Computed values

Crystal  Space group  Theory  Remark  Result
WCd3Hg8Te12 (111) surface  P1  r²SCAN+rVV10  perhaps lowered by a distortion  surface energy σ 0.2 J/m^2
AlZnSr (101) surface  Pnma  r²SCAN  -  WF 2.3 eV
SnZn2SiAs4  I-4  r²SCAN  -  shear modulus 41 GPa; Young's modulus 102 GPa
SnCaLi2O4 (001) surface  I-42m  r²SCAN  may be polar  surface energy σ 1.9 J/m^2